Calculations on BaAgAl2 (space group #63) with r2SCAN yield an ε_2 at 3 eV excluding the intraband (Drude) term of 14 and an ε_2 at 5 eV excluding the intraband (Drude) term of 4.0.
Calculations on Li2MnSnS4 (space group Pna21) with r2SCAN yield a m*_DOS (electrons) of 2.8 mₑ, an effective density of states in the conduction band at 300 K of 1.2e+20 cm⁻³, a ΔE to next CB (same spin) of 0.00 eV, an effective mass of a hole (m*_h) of 2.4 mₑ, a m_h* (DOS) of 3.7 mₑ and an effective valence band density of states (300 K) of 1.8e+20 cm⁻³.